crystal	symmetry	case	functional	electron effective mass [electron masses]
RhScO₃	R3c	-	r2SCAN+rVV10, without spin-orbit coupling, over all directions	2.83
TiBi₂O₅	Cmc2₁	carriers: electrons	HSE06 with spin-orbit coupling where it matters, over all directions	0.56
SrLiSb	Pnma	carriers: electrons	HSE06 with spin-orbit coupling where it matters	0.41
Tl2TeCl6	Fm-3m	-	HSE06 with spin-orbit coupling where it matters	0.61
CdHgAsBr	Pmma	-	r2SCAN+rVV10	0.19
TmTh2Pt2AgSn3	P3m1	-	r2SCAN, without spin-orbit coupling, over all directions	0.44
CdSr₂P₂	Cmc2₁	carriers: both	HSE06 with spin-orbit coupling where it matters	0.20
InZnON	Pca2₁	-	HSE06 with spin-orbit coupling where it matters	0.15
SnHfCa₂N₄	R3̄m	-	HSE06 with spin-orbit coupling where it matters, over all directions	0.49
HgTa3O7F3	Amm2	-	r2SCAN, without spin-orbit coupling, over all directions	0.68
ordered Hg₀.₅Cd₁.₅AsBr	P2/m	-	r2SCAN+rVV10	0.18
Zn₄KAs₂P	P4/mmm	-	HSE06 with spin-orbit coupling where it matters	0.25
ordered GeSe₀.₅S₀.₅	Pmc2₁	-	r2SCAN, over all directions	0.25
GaZnLiO₃	P2₁	-	r²SCAN	0.36
Zn₂LuLiTe₄	R3m	-	HSE06 with spin-orbit coupling where it matters, over all directions	0.48
PtPd₃Cs₂Se₆	R3̄m	-	r2SCAN+rVV10, without spin-orbit coupling, over all directions	0.63